crystal & case & theory & remark & result \\
\hline
Cu$_{2}$O(100) with a bridging OH density of 5.6 nm⁻², as a model of the native oxide on Cu & reaction [C4H10O3P]* + Ru(tmm)(CO)3 → [C4H10O3P]Ru(tmm)(CO)2* + CO (Ru(tmm)(CO)3 = tricarbonyl(trimethylenemethane)ruthenium) at a full inhibitor layer of butylphosphonic acid (bound by BuPO3H2 + OH* → PC4H10O3* + H2O; 5.6 per nm²), less one molecule per cell,, 1.43 nm² cell & HSE06-D3(BJ)//r²SCAN+rVV10 & not checked against measurements; from a constrained structure, not a true saddle; other bonds change too; the reference layer relaxed to a lower form & transition-state energy referenced to the reactants at infinite separation 4.23 eV; E$_{TS}$ − E$_{IS}$, with the adsorbed state as initial state (IS) 4.84 eV \\
a-SiO$_{2}$ with a surface OH coverage of 4.1 per nm² & reaction O-H* + Ta(NMe2)5 → O-Ta(NMe2)4* + HNMe2 (Ta(NMe2)5 = pentakis(dimethylamido)tantalum) at a full inhibitor layer of bis(dimethylamino)dimethylsilane (bound by SiMe2(NMe2)2 + H* → SiC4H12N* + C2H7N; 2.1 per nm²), 1.45 nm² cell & rev-vdW-DF2//r²SCAN+rVV10 & not checked against measurements; an unconfirmed saddle; one patch of a glass that a learned potential made; the slab has a lower form & transition-state energy referenced to the reactants at infinite separation 0.61 eV; E$_{TS}$ − E$_{IS}$, with the adsorbed state as initial state (IS) 1.37 eV; change in transition-state energy on inhibition, inhibited minus uninhibited, most favourable site on each surface 1.71 eV \\
amorphous Si3N4 with 4.3 NH2 and 4.3 NH per nm² & reaction Mo(CO)6 → Mo(CO)5* + CO at a full inhibitor layer of butylamine (bound by BuNH2 → C4H11N*; 1.7 per nm²), 1.16 nm² cell & r²SCAN+rVV10 & not checked against measurements; its edge-sharing tetrahedra may be unusually reactive; one patch of a glass that a learned potential made; the reference layer relaxed to a lower form; the slab has a lower form & transition-state energy referenced to the reactants at infinite separation 0.47 eV; E$_{TS}$ − E$_{IS}$, with the adsorbed state as initial state (IS) 1.06 eV; change in transition-state energy on inhibition, inhibited minus uninhibited, most favourable site on each surface -0.07 eV; final-state energy with products adsorbed, relative to reactants at infinite separation -0.26 eV; reaction energy from the separated reactants to the separated products -0.01 eV \\
clean Ru(0001) surface & reaction RuCp2 → C10H9Ru* + H* (by C-H scission; RuCp2 = bis(cyclopentadienyl)ruthenium) at a full inhibitor layer of ethanol (bound by EtOH → C2H5O* + ½ H2; 5.7 per nm²), 1.57 nm² cell & rev-vdW-DF2//r²SCAN+rVV10 & not checked against measurements; an unconfirmed saddle; the inhibitors move aside, over an unknown barrier & transition-state energy referenced to the reactants at infinite separation 0.94 eV; change in transition-state energy on inhibition, inhibited minus uninhibited, most favourable site on each surface 2.66 eV \\
a-Al$_{2}$O$_{3}$ with a surface OH coverage of 7.2 per nm² & reaction WF6 → WF5* + F* at a full inhibitor layer of acetic acid (bound by AcOH + OH* → C2H3O2* + H2O; 5.4 per nm²), 1.11 nm² cell & r²SCAN+rVV10 & not checked against measurements; from a constrained structure, not a true saddle; one patch of a glass that a learned potential made; the reference layer relaxed to a lower form; the slab has a lower form & transition-state energy referenced to the reactants at infinite separation 1.21 eV; E$_{TS}$ − E$_{IS}$, with the adsorbed state as initial state (IS) 1.77 eV; change in transition-state energy on inhibition, inhibited minus uninhibited, most favourable site on each surface 2.67 eV \\
clean W(110) surface & reaction [C2H5O]* + Hf(NEtMe)4 → NEtMe* + [C2H5O]Hf(NEtMe)3 (Hf(NEtMe)4 = tetrakis(ethylmethylamido)hafnium) at a full inhibitor layer of ethanol (bound by EtOH → C2H5O* + ½ H2; 6.7 per nm²), 1.48 nm² cell & rev-vdW-DF2//r²SCAN+rVV10 & not checked against measurements; a structure isn't fully relaxed; an inhibitor lifts off the surface, over an unknown barrier; from a constrained structure, not a true saddle & transition-state energy referenced to the reactants at infinite separation 4.41 eV; E$_{TS}$ − E$_{IS}$, with the adsorbed state as initial state (IS) 5.07 eV \\
clean TiN(100) & reaction Ru(tmm)(CO)3 → Ru(tmm)(CO)2* + CO* (Ru(tmm)(CO)3 = tricarbonyl(trimethylenemethane)ruthenium) at a full inhibitor layer of thiophene (bound by thiophene → C4H3S* + ½ H2; 3.9 per nm²), 1.78 nm² cell & optB88-vdW//r²SCAN+rVV10 & not checked against measurements; from a constrained structure, not a true saddle; its electronic state is in doubt; the top may be a constrained point on the way into the layer & transition-state energy referenced to the reactants at infinite separation 0.94 eV; E$_{TS}$ − E$_{IS}$, with the adsorbed state as initial state (IS) 1.80 eV; change in transition-state energy on inhibition, inhibited minus uninhibited, most favourable site on each surface 1.51 eV \\
amorphous Ta2O5 & reaction Ta-O + H2O → Ta-OH + H-O of one molecule with one Ta-O bond, at one 1.85 Å bond picked for a low transition state, with the attacked Ta bonded to 5 O, and the leaving O to 2 Ta at an angle of 134° to the bond & rev-vdW-DF2 on r²SCAN+rVV10 geometries & barely checked against measurements; a learned potential made the glass; other bonds change too; probably about 0.2 eV too low, to judge by coupled cluster on molecules; the search is unsure in glasses with a metal; the attacked bond doesn't fully break; a higher saddle may lie on the way & saddle-point energy (isolated molecule + pristine glass taken as zero) -0.22 eV; barrier to reaction from the molecule's energetically most favourable state beside the bond 0.67 eV \\